{"formula": "rhombohedral CoRh", "sg": "R-3m, no. 166", "case": "(0001) plane strained biaxially by -3%", "xc": "DFT (PBE)", "net magnetization [μ_B/atom]": 1.09}
{"formula": "Y3In5N8", "sg": "Cmm2", "xc": "DFT-LDA", "formation energy from the elements [eV atom⁻¹]": -0.81}